Computed values

crystal & space group & case & theory & remark & result \\
\hline
Mo3SnS8 & Pmm2 & +2.4% biaxial strain in the (010) plane, other dimensions held & PBE+D3(BJ) & - & average nearest-neighbour interatomic distance 2.441 Å; shortest Mo nearest-neighbour distance 2.408 Å; d$_{max}$ from Mo to its first coordination shell 2.476 Å \\
trigonal InGa$_{2}$As$_{2}$Sb & P3m1, trigonal & +4.5% biaxial strain in the (0001) plane, other dimensions held & PBEsol & - & average nearest-neighbour interatomic distance 2.608 Å; shortest As nearest-neighbour distance 2.495 Å; d$_{max}$ from As to its first coordination shell 2.691 Å \\
MoVSe4 & P-6m2 & on the lattice of MoVS4 & rev-vdW-DF2 & - & average nearest-neighbour interatomic distance 2.467 Å; ⟨d⟩ from the Se site to its 3 NNs 2.467 Å \\
rhombohedral MgPtO$_{2}$ & R$\bar{3}$m, rhombohedral & on the lattice of MgNiO2 & PBE & - & average nearest-neighbour interatomic distance 2.060 Å; ⟨d⟩ from the Pt site to its 6 NNs 2.244 Å \\
monoclinic ordered Ge$_{0.5}$Si$_{0.5}$O$_{2}$ & P2$_{1}$/c, monoclinic & on the lattice of SnSiO4 & r2SCAN & - & average nearest-neighbour interatomic distance 1.858 Å; ⟨d⟩ from the Ge site to its 6 NNs 2.037 Å \\
PtSn$_{2}$S$_{6}$ & - & 2D form & PBE & - & average nearest-neighbour interatomic distance 2.481 Å; thickness d from the bottommost to the topmost atom 3.005 Å; a-axis lattice constant 3.659 Å; b-axis length 18.91 Å; ⟨d⟩ from the Pt site to its 6 NNs 2.412 Å \\
LiPtCd2 & Fm-3m & - & PBEsol & - & average nearest-neighbour interatomic distance 2.787 Å; a-axis lattice constant 6.436 Å; ⟨d⟩ from the Cd site to its 8 NNs 2.787 Å \\
monoclinic ordered GeSe$_{0.5}$Te$_{0.5}$ & P2$_{1}$/m, monoclinic & +2.4% shear strain between [010] and [100] & r2SCAN+rVV10 & - & average nearest-neighbour interatomic distance 2.623 Å; shortest Te nearest-neighbour distance 2.785 Å; d$_{max}$ from Te to its first coordination shell 3.402 Å \\
hexagonal In$_{2}$GaTlTe$_{6}$ & P$\bar{6}$m2, hexagonal & on the lattice of In2GaFeTe6 & PBEsol & - & average nearest-neighbour interatomic distance 2.741 Å; ⟨d⟩ from the Tl site to its 5 NNs 2.745 Å \\
orthorhombic sodium antimonide (Na$_{3}$Sb) & Pmm2, orthorhombic & +2.4% uniaxial strain along [010], other dimensions held & r2SCAN & - & average nearest-neighbour interatomic distance 3.284 Å; shortest Na nearest-neighbour distance 3.230 Å; d$_{max}$ from Na to its first coordination shell 3.753 Å \\
tetragonal Na$_{2}$TaNbO$_{6}$ & P4/m, tetragonal & +3% biaxial strain in the (001) plane, other dimensions held & PBE & - & average nearest-neighbour interatomic distance 2.153 Å; shortest Na nearest-neighbour distance 2.732 Å; d$_{max}$ from Na to its first coordination shell 2.944 Å \\
orthorhombic Fe$_{3}$RhCo$_{2}$ & Pmma, orthorhombic & +1.6% uniaxial strain along [001], other dimensions held & PBE & - & average nearest-neighbour interatomic distance 2.500 Å; shortest Co nearest-neighbour distance 2.463 Å; d$_{max}$ from Co to its first coordination shell 2.990 Å \\
cubic ordered Hf$_{0.75}$Zr$_{0.25}$C & Pm$\bar{3}$m, cubic & on the lattice of Hf3TaC4 & PBEsol & - & average nearest-neighbour interatomic distance 2.279 Å; ⟨d⟩ from the Zr site to its 6 NNs 2.279 Å \\
orthorhombic ordered W$_{0.5}$Mo$_{0.5}$ & Cmmm, orthorhombic & +1.5% shear strain between [100] and [001] & PBEsol & - & average nearest-neighbour interatomic distance 2.699 Å; shortest W nearest-neighbour distance 2.699 Å; d$_{max}$ from W to its first coordination shell 2.737 Å \\
FeSe & P63/mmc & on the lattice of MnSe & PBE & - & average nearest-neighbour interatomic distance 2.676 Å; ⟨d⟩ from the Fe site to its 6 NNs 2.676 Å \\
GeSi2O6 & C222 & +2% uniaxial strain along [100], other dimensions held & PBE & - & average nearest-neighbour interatomic distance 1.656 Å \\
ordered WS$_{0.5}$Se$_{0.5}$Te & P3m1, No. 156 & (0001) plane strained biaxially by +3%, remaining dimensions unchanged & r2SCAN+D3(BJ) & - & average nearest-neighbour interatomic distance 2.584 Å; shortest Te nearest-neighbour distance 2.719 Å; d$_{max}$ from Te to its first coordination shell 2.728 Å \\
tetragonal MnFeCo$_{3}$Ni$_{3}$ & P$\bar{4}$m2, tetragonal & +3.6% biaxial strain in the (001) plane, other dimensions held & PBEsol & - & average nearest-neighbour interatomic distance 2.481 Å; shortest Ni nearest-neighbour distance 2.489 Å; d$_{max}$ from Ni to its first coordination shell 2.572 Å \\
ScBN2 & Cmm2 & on the lattice of AlBN2 & rev-vdW-DF2 & - & average nearest-neighbour interatomic distance 1.514 Å; ⟨d⟩ from the Sc site to its 3 NNs 1.847 Å \\
hexagonal copper gallium oxide (CuGaO$_{2}$) & P6$_{3}$/mmc, hexagonal & on the lattice of CuAlO2 & PBEsol & - & average nearest-neighbour interatomic distance 1.835 Å; ⟨d⟩ from the Ga site to its 6 NNs 1.936 Å \\
orthorhombic TaHf$_{2}$C$_{3}$ & Immm, orthorhombic & on the lattice of TaTi2C3 & PBE & - & average nearest-neighbour interatomic distance 2.181 Å; ⟨d⟩ from the Hf site to its 6 NNs 2.202 Å \\
trigonal FeCo$_{2}$Ni & P3m1, trigonal & on the lattice of IrCo2Ni & PBE & - & average nearest-neighbour interatomic distance 2.508 Å; ⟨d⟩ from the Fe site to its 12 NNs 2.600 Å \\
trigonal ScGe$_{2}$SbTe$_{5}$ & P3m1, trigonal & +1% biaxial strain in the (0001) plane, other dimensions held & rev-vdW-DF2 & - & average nearest-neighbour interatomic distance 2.945 Å; shortest Ge nearest-neighbour distance 2.922 Å; d$_{max}$ from Ge to its first coordination shell 3.119 Å \\
hexagonal tin carbide (SnC) & P6$_{3}$mc, hexagonal & -2.4% uniaxial strain along [1-100], other dimensions held & PBEsol & - & average nearest-neighbour interatomic distance 2.150 Å; shortest C nearest-neighbour distance 2.149 Å; d$_{max}$ from C to its first coordination shell 2.170 Å \\
L10 NiZn & - & +3% uniaxial strain along [100], other dimensions held & PBEsol & - & average nearest-neighbour interatomic distance 2.505 Å; shortest Ni nearest-neighbour distance 2.505 Å; d$_{max}$ from Ni to its first coordination shell 2.749 Å \\
delta-molybdenum mononitride & P6$_{3}$mc, hexagonal & -3% uniaxial strain along [1-100] & r2SCAN & doubtful: the cells may differ in a second way, such as a distortion that only some of them made, so their differences needn't come from the stated change & average nearest-neighbour interatomic distance 2.149 Å; shortest Mo nearest-neighbour distance 2.133 Å; d$_{max}$ from Mo to its first coordination shell 2.221 Å \\
tetragonal Hf$_{2}$Zr$_{3}$CN$_{4}$ & I4mm, tetragonal & +2% uniaxial strain along [110], other dimensions held & PBE & - & average nearest-neighbour interatomic distance 2.276 Å; shortest Zr nearest-neighbour distance 2.293 Å; d$_{max}$ from Zr to its first coordination shell 2.357 Å \\
rhombohedral Cr$_{3}$MnSi$_{4}$ & R3, rhombohedral & +1.6% biaxial strain in the (0001) plane, other dimensions held & LDA & - & average nearest-neighbour interatomic distance 2.286 Å; shortest Cr nearest-neighbour distance 2.305 Å; d$_{max}$ from Cr to its first coordination shell 2.807 Å \\
rhombohedral InGa$_{2}$AlO$_{6}$ & R3, rhombohedral & +1% biaxial strain in the (0001) plane, other dimensions held & PBE & - & average nearest-neighbour interatomic distance 1.967 Å; shortest O nearest-neighbour distance 1.925 Å; d$_{max}$ from O to its first coordination shell 2.301 Å \\
molybdenum diselenide (MoSe$_{2}$) & - & 2D form & PBE & - & average nearest-neighbour interatomic distance 2.548 Å; thickness d from the bottommost to the topmost atom 3.744 Å; a-axis lattice constant 3.281 Å; b-axis length 5.967 Å; ⟨d⟩ from the Se site to its 3 NNs 2.575 Å \\
AuS & P63mc & - & PBEsol & doubtful & average nearest-neighbour interatomic distance 2.341 Å; shortest Au nearest-neighbor distance 2.341 Å \\
ZrTiO4 & P21/m & +1.5% biaxial strain in the (100) plane, other dimensions held & PBE & - & average nearest-neighbour interatomic distance 1.983 Å; shortest O nearest-neighbour distance 1.939 Å; d$_{max}$ from O to its first coordination shell 2.158 Å \\